We ran HSE06 on barium pernitride (C2/c, no. 15) (remark: without LO-TO splitting) and found that its highest optical phonon frequency at Γ is 1683 1/cm.